Simulation summary

Hafnium at the indium position (Hf_In) in rhombohedral indium gallium zinc oxide (space group R3m, rhombohedral) (ordered approximant, net defect charge +1 e, 1×10²⁶ defects/m³, e-ph scattering omitted) was studied in HSE06 (partly with r²SCAN force constants) + T-matrix and Boltzmann transport (remark: the same calculation in r2SCAN missed its lab check on dopants that give free carriers; the defect's scattering is probably a little low; the real, disordered material conducts heat much less well), where its mean phonon-defect scattering rate (0.5 THz) equals 0.0087 ns⁻¹, its mean phonon-defect scattering rate (1.5 THz) equals 37 ns⁻¹ and its mean phonon-defect scattering rate (2 THz) equals 2.8 ns⁻¹.